Computed values

K2Li2PaTe4 [C2/m] / r²SCAN+rVV10 / density of states effective mass for electrons: 10 m_e / N_C (300 K): 8.2e+20 cm⁻³ / energy offset of the next same-spin conduction band: 0.08 eV / hole DOS effective mass: 23 m_e / effective density of states in the valence band at room temperature: 2.7e+21 cm⁻³ / spacing between the uppermost valence band and the next one of like spin: 0.96 eV
Fe₂RbCsSe₄ [C2, #5] / HSE06 / calculated minimum vertical gap between the valence and conduction bands: 2.35 eV